PrSbTe (P4/nmm) was studied in DFT-r2SCAN, where its imaginary part of the interband dielectric function averaged over 800–2500 nm equals 10.2, its average 700–1350 nm optical absorption per particle volume for a small spherical nanoparticle in water equals 8.3 μm² per μm³ and its average 400–700 nm optical absorption per particle volume for a small spherical nanoparticle in water equals 14.3 μm² per μm³.